Calculated properties

- amorphous InGaZnO4, Zn atom (bonded to 4 O; 2.58 Å from the defect) at interstitial H (charge +1; as a hydroxyl; nearest metals Zn at 2.3 Å, Zn at 2.3 Å, Zn at 2.6 Å, Zn at 2.6 Å and In at 2.8 Å): r²SCAN (remark: such values missed their lab check; a learned potential made the glass) C_Q(⁶⁷Zn) 13.0 MHz, electric-field-gradient (EFG) asymmetry η 0.73
- Re (rhenium) [No. 194], 1/3[2-1-10](0001) slip: LDA on r2SCAN geometries (remark: not checked against measurements) unstable SFE with both in-plane and out-of-plane relaxation 753 mJ/m²
- gaseous RuClBr2⁺, triplet, cation of: dibromochlororuthenium: B2GP-PLYP-D3(BJ)//ωB97X-D3(BJ) (remark: a ground state's spin is unsure) quintet-state electronic energy with respect to the triplet state 0.17 eV
- reaction Ir(MeCp)(cod)* → Ir(cyclo[C(CH2)CHCHCHCH])(cod)* + H* on Ir(111) precovered with 0.6 (MeCp) per nm², 1.61 nm² cell, cod: 1,5-cyclooctadiene: optB88-vdW//rev-vdW-DF2 (remark: the same calculation in rev-vdW-DF2 missed its lab check on clean surfaces' barriers) activation energy from the adsorbed reactant 0.91 eV
- CF4 on β-Si3N4(0001) (6.0 F/nm², 6.0 NH/nm²), coverage 0.67 per nm², intact: ωB97M-V//r2SCAN+rVV10 (remark: not checked against measurements) adsorption energy, defined as E(adsorbate/surface) − E(surface) − E(free adsorbate) -0.26 eV
- SrAg2Ge2 [I4/mmm]: r²SCAN (remark: not checked against measurements) Fermi surface area (both spin channels included) 19.2 Å⁻², Fermi velocity averaged over the Fermi surface 9.11 ×10⁵ m/s, density of states at the Fermi level 0.291 states/(eV atom)
- gas-phase dissociation SiH2Et → SiHEt + H: CCSD(T)//ωB97X-D3(BJ) (remark: not checked against measurements) bond strength (BDE, 0 K) 2.90 eV
- silicon (100) surface (2×1) whose dimers each carry one hydrogen atom and one OH group, with all the groups on the same side of the row, adsorbed atomic S, coverage 0.85 per nm²: r2SCAN on r2SCAN+rVV10 geometries (remark: a bond of the surface opens) ΔE_vac relative to the adsorbate-free surface 0.13 eV
- antipolar orthorhombic (Pbca) ZrO2 with Al on 6.25% of the cation sites, Ge on 3.12% of the cation sites and compensating vacancies on 1.56% of the O sites, stress-free, one quasi-random Zr29Al2GeO63 cell: GGA-PBEsol (remark: not checked against measurements) shortest pseudocubic lattice parameter 5.006 Å, intermediate pseudocubic lattice parameter 5.038 Å, largest of the three pseudocubic cell lengths 5.210 Å
- CpH adsorbed on Al-terminated Al3Ti(110): optB88-vdW//rev-vdW-DF2 (remark: the same calculation in rev-vdW-DF2 missed its lab check) energy of adsorption (negative = exothermic) -0.87 eV, formation energy relative to CH4(g) and H2(g) 5.11 eV
- o-hafnium(IV) oxide [No. 29], interstitial arsenic atom: r2SCAN with HSE06 band edges (remark: a lower state may be missing) E_ZPL (hole capture, initial charge -1) 3.28 eV, lattice relaxation energy for hole capture by the -1 charge state 1.35 eV, emission linewidth at room temperature for hole capture by the -1 charge state 0.68 eV
- diamond-cubic Ge [Fd-3m], interstitial H, in its lowest form at each charge: r²SCAN ε(1+/1−) − Ev 0.27 eV, pressure coefficient of ε(+1/-1) − EV -26 meV/GPa, d[EC − ε(+1/-1)]/dP 72 meV/GPa
- amorphous oxide of In and Ga in the atomic ratio 3:1, metal atom (of those within 4 Å) whose 1s level changes most at interstitial H (charge +1): r2SCAN ΔSCF (remark: not checked against measurements; a learned potential made the glass; some sites include a lasting rearrangement of the glass) 1-standard-deviation spread of the In 3d XPS chemical shift over the 12 sites at which that atom is indium 0.32 eV
- boron-doped Al0.67Sc0.33N, rocksalt phase, doping level 8.33% of cation sites, stress-free, one quasi-random Al28Sc16B4N48 cell: r²SCAN (remark: not checked against measurements) a 4.238 Å
- O(2×1)/Mo(110) with threefold-hollow adsorption at θ_O = 0.5, surface Mo atom (bonded to O and 10 Mo, and to N of the adsorbate; 1.1 Å below the adsorbate-free surface's top heavy atom) beside intact adsorbed imidazole, coverage 0.89 per nm²: PBEsol ΔSCF on r2SCAN+rVV10 geometries (remark: its lab check passed, but had no case like this; at best metastable, as a reacted form is lower) Mo 3d5/2 core-level binding energy relative to EF (calibrated against one experimental peak) 228.08 eV, molybdenum 3d5/2 core-electron binding energy shift (ΔCEBE) from the same level in the substrate 0.19 eV
- a-Ta2O5 with a surface OH coverage of 4.7 per nm², HfCl4 adsorbed on a full inhibitor layer of (dimethylamino)trimethylsilane (bound by SiMe3(NMe2) + H* → SiC3H9* + C2H7N; 3.9 per nm²), less one molecule per cell,, 1.27 nm² cell: transition-state theory on rev-vdW-DF2//r2SCAN+rVV10 (remark: not checked against measurements; one patch of a glass that a learned potential made; the slab has a lower form; with estimated vibrations) Arrhenius activation energy of molecular desorption at 250 °C 0.57 eV, log10(k_des/s⁻¹) for molecular desorption at 150 °C 10.7, log10(k_des/s⁻¹) for molecular desorption at 250 °C 12.0, log10(k_des/s⁻¹) for molecular desorption at 350 °C 12.9